With PBEsol on HSE06 geometries, we obtain for interstitial W in monoclinic HfO2 (P21/c) (charge -1, spin 1/2, about C1 symmetry, nucleus: Hf with 7 O at 2.07 to 2.24 Å, 2.88 Å from the atom with the most spin) (remark: hardly checked against measurements for such a metal; the isotropic part lacks core polarization) an isotropic component of the ¹⁷⁷Hf hyperfine tensor of -4.74 MHz and an axial part (A∥ − A_iso)/2 of the ¹⁷⁷Hf hyperfine tensor of -0.93 MHz.